Task: estimate the result of a mean-field microkinetic model on rev-vdW-DF2 (worse than guessing on published processes) for thermal ALD of Rh on Rh(100) using Rh(CH₂CHCH₂)(CO)₂ and N₂H₄ (doses: 10 Pa for 2 s then 100 Pa for 10 s, with 5 s purges) (remark: this model missed its lab check; the model has no sink for the precursor's carbon, so any that stays limits growth; saturation is unsure, as dense layers rebuild the surface; no growth of Rh, with solid C favoured; that may be false, as this functional puts deposition too far uphill).
Answer: net number of Rh atoms deposited per unit area per cycle at 100 °C 0.00 atoms/nm², net number of Rh atoms deposited per unit area per cycle at 200 °C 0.0095 atoms/nm² and net number of Rh atoms deposited per unit area per cycle at 300 °C 0.031 atoms/nm²